DFT results

GaBAs$_2$ [R3m] (+0.5% biaxial strain in the (10-10) plane) was studied in mBEEF, where its calculated energy band gap equals 0.78 eV.

ordered Al$_{0.8}$Ga$_{0.2}$P$_{0.8}$As$_{0.2}$ [Imm2] was studied in evGW0@r2SCAN, where its calculated energy band gap equals 2.35 eV.

Within OFR2, TiIr4Al5 [P4/mmm] is found to have a calculated energy band gap of 0.00 eV.

Within HSE06, ordered Mg$_{0.5}$Cd$_{0.5}$Se$_{0.25}$S$_{0.75}$ [Pmm2] is found to have a calculated energy band gap of 1.72 eV.